DFT results

Formula	Symmetry	Method	Result
Ti2Co3Zn	P4/mmm	r²SCAN	EFG V_zz (Ti) 1.07 ×10²¹ V/m²; quadrupole asymmetry parameter for titanium 0.00; Ti quadrupolar coupling constant C_Q (absolute value) 6.36 MHz; max. NQR freq. (Ti) 1.36 MHz; EFG V_zz (Zn) -2.34 ×10²¹ V/m²; quadrupole asymmetry parameter for zinc 0.00
GaNi2Ti2Sb	I-42d, tetragonal	r²SCAN	EFG V_zz (Sb) 2.74 ×10²¹ V/m²; quadrupole asymmetry parameter for antimony 0.00; Sb quadrupolar coupling constant C_Q (absolute value) 35.9 MHz; max. NQR freq. (Sb) 10.8 MHz
Sc6TeSe2S3	C2/m	r²SCAN	EFG V_zz (Te) 4.83 ×10²¹ V/m²; quadrupole asymmetry parameter for tellurium 0.33; EFG V_zz (Se) 3.88 ×10²¹ V/m²; quadrupole asymmetry parameter for selenium 0.20
IrYBN	P4/nmm, tetragonal	r²SCAN	EFG V_zz (N) -1.11 ×10²¹ V/m²; quadrupole asymmetry parameter for nitrogen 0.00; N quadrupolar coupling constant C_Q (absolute value) 0.547 MHz; max. NQR freq. (N) 0.410 MHz
Ac2BiN	P4/nmm	r²SCAN+rVV10	EFG V_zz (Bi) -2.11 ×10²¹ V/m²; quadrupole asymmetry parameter for bismuth 0.00; Bi quadrupolar coupling constant C_Q (absolute value) 21.5 MHz; max. NQR freq. (Bi) 3.59 MHz; EFG V_zz (N) -1.44 ×10²¹ V/m²; quadrupole asymmetry parameter for nitrogen 0.00
TbCoO3	Pnma	r²SCAN+U	EFG V_zz (Co) -1.31 ×10²¹ V/m²; quadrupole asymmetry parameter for cobalt 0.98; Co quadrupolar coupling constant C_Q (absolute value) 13.3 MHz; max. NQR freq. (Co) 2.55 MHz
ZrNbPd	P4/nmm	r²SCAN	EFG V_zz (Zr) -2.21 ×10²¹ V/m²; quadrupole asymmetry parameter for zirconium 0.00; Zr quadrupolar coupling constant C_Q (absolute value) 9.42 MHz; max. NQR freq. (Zr) 2.83 MHz; EFG V_zz (Nb) 6.78 ×10²¹ V/m²; quadrupole asymmetry parameter for niobium 0.00
LaZn3	Pmmn	r²SCAN	EFG V_zz (La) -2.38 ×10²¹ V/m²; quadrupole asymmetry parameter for lanthanum 0.56; La quadrupolar coupling constant C_Q (absolute value) 11.8 MHz; max. NQR freq. (La) 2.45 MHz
SnFeLa	P4/nmm, tetragonal	r²SCAN	EFG V_zz (La) -2.77 ×10²¹ V/m²; quadrupole asymmetry parameter for lanthanum 0.84; La quadrupolar coupling constant C_Q (absolute value) 13.8 MHz; max. NQR freq. (La) 2.74 MHz; EFG V_zz (Fe) -3.37 ×10²¹ V/m²; quadrupole asymmetry parameter for iron 0.63
BaKB5O9	P2_1/c, monoclinic	r²SCAN	EFG V_zz (K) 2.35 ×10²¹ V/m²; quadrupole asymmetry parameter for potassium 0.76; K quadrupolar coupling constant C_Q (absolute value) 3.42 MHz; max. NQR freq. (K) 1.87 MHz; EFG V_zz (Ba) -12.1 ×10²¹ V/m²; quadrupole asymmetry parameter for barium 0.85
Pt9Nb2Mg	P4/mmm, tetragonal	r²SCAN	EFG V_zz (Mg) 0.33 ×10²¹ V/m²; quadrupole asymmetry parameter for magnesium 0.00; Mg quadrupolar coupling constant C_Q (absolute value) 1.59 MHz; max. NQR freq. (Mg) 0.478 MHz; EFG V_zz (Nb) 0.60 ×10²¹ V/m²; quadrupole asymmetry parameter for niobium 0.00
SnB2O3F2	P31m, trigonal	r²SCAN	EFG V_zz (O) -9.36 ×10²¹ V/m²; quadrupole asymmetry parameter for oxygen 0.70; O quadrupolar coupling constant C_Q (absolute value) 5.79 MHz; max. NQR freq. (O) 1.61 MHz; EFG V_zz (F) 15.2 ×10²¹ V/m²; quadrupole asymmetry parameter for fluorine 0.00
FeMnLaO5	Pbam, orthorhombic	r²SCAN+U	EFG V_zz (La) 11.8 ×10²¹ V/m²; quadrupole asymmetry parameter for lanthanum 0.31; La quadrupolar coupling constant C_Q (absolute value) 58.9 MHz; max. NQR freq. (La) 12.5 MHz; EFG V_zz (Mn) -3.20 ×10²¹ V/m²; quadrupole asymmetry parameter for manganese 0.75
Ga4FeLa	Pmma, orthorhombic	r²SCAN	EFG V_zz (La) 5.09 ×10²¹ V/m²; quadrupole asymmetry parameter for lanthanum 0.68; La quadrupolar coupling constant C_Q (absolute value) 25.4 MHz; max. NQR freq. (La) 5.16 MHz; EFG V_zz (Fe) 2.43 ×10²¹ V/m²; quadrupole asymmetry parameter for iron 0.40
La2MgMoO6	P-1	r²SCAN+U	EFG V_zz (La) -12.9 ×10²¹ V/m²; quadrupole asymmetry parameter for lanthanum 0.67; La quadrupolar coupling constant C_Q (absolute value) 64.4 MHz; max. NQR freq. (La) 13.1 MHz; EFG V_zz (Mg) 0.60 ×10²¹ V/m²; quadrupole asymmetry parameter for magnesium 0.81
La2PdAu3Sn4	P-4m2	r²SCAN	EFG V_zz (La) 3.93 ×10²¹ V/m²; quadrupole asymmetry parameter for lanthanum 0.37; La quadrupolar coupling constant C_Q (absolute value) 19.6 MHz; max. NQR freq. (La) 4.14 MHz; EFG V_zz (Pd) -2.94 ×10²¹ V/m²; quadrupole asymmetry parameter for palladium 0.00
ZrTaB4	P6/mmm	r²SCAN	EFG V_zz (Zr) 4.83 ×10²¹ V/m²; quadrupole asymmetry parameter for zirconium 0.00; Zr quadrupolar coupling constant C_Q (absolute value) 20.6 MHz; max. NQR freq. (Zr) 6.17 MHz; EFG V_zz (Ta) 4.76 ×10²¹ V/m²; quadrupole asymmetry parameter for tantalum 0.00
AcCeSbO2	I4mm, tetragonal	r²SCAN	EFG V_zz (O) -1.31 ×10²¹ V/m²; quadrupole asymmetry parameter for oxygen 0.13; O quadrupolar coupling constant C_Q (absolute value) 0.811 MHz; max. NQR freq. (O) 0.242 MHz
Al3PdY3Si2	P-62m, hexagonal	r²SCAN	EFG V_zz (Al) -1.65 ×10²¹ V/m²; quadrupole asymmetry parameter for aluminum 0.06; Al quadrupolar coupling constant C_Q (absolute value) 5.84 MHz; max. NQR freq. (Al) 1.75 MHz; EFG V_zz (Si) -3.81 ×10²¹ V/m²; quadrupole asymmetry parameter for silicon 0.00
Ga2Cu8Si	C2/m, monoclinic	r²SCAN	EFG V_zz (Ga) -1.77 ×10²¹ V/m²; quadrupole asymmetry parameter for gallium 0.43; Ga quadrupolar coupling constant C_Q (absolute value) 7.32 MHz; max. NQR freq. (Ga) 3.77 MHz
In3Sr	Pmmn, orthorhombic	r²SCAN	EFG V_zz (Sr) -1.72 ×10²¹ V/m²; quadrupole asymmetry parameter for strontium 0.05; Sr quadrupolar coupling constant C_Q (absolute value) 12.7 MHz; max. NQR freq. (Sr) 2.11 MHz
Zn6AuPd2	P-62m, hexagonal	r²SCAN	EFG V_zz (Pd) -1.08 ×10²¹ V/m²; quadrupole asymmetry parameter for palladium 0.00; Pd quadrupolar coupling constant C_Q (absolute value) 17.2 MHz; max. NQR freq. (Pd) 5.15 MHz
Ir2RhCo2Ca2B4	Fmmm, orthorhombic	r²SCAN	EFG V_zz (Ca) 3.29 ×10²¹ V/m²; quadrupole asymmetry parameter for calcium 0.87; Ca quadrupolar coupling constant C_Q (absolute value) 3.24 MHz; max. NQR freq. (Ca) 0.639 MHz; EFG V_zz (Co) 2.50 ×10²¹ V/m²; quadrupole asymmetry parameter for cobalt 0.68
Au6ZrY	Pmm2, orthorhombic	r²SCAN	EFG V_zz (Y) -1.65 ×10²¹ V/m²; quadrupole asymmetry parameter for yttrium 0.21; EFG V_zz (Zr) -0.86 ×10²¹ V/m²; quadrupole asymmetry parameter for zirconium 0.36; Zr quadrupolar coupling constant C_Q (absolute value) 3.64 MHz; max. NQR freq. (Zr) 1.07 MHz